Simulation summary

BiOs2O6 (space group C2/c) | r2SCAN | mean Bi Bader volume 18.2 Å³ | mean Os Bader volume 10.7 Å³ | mean O Bader volume 11.3 Å³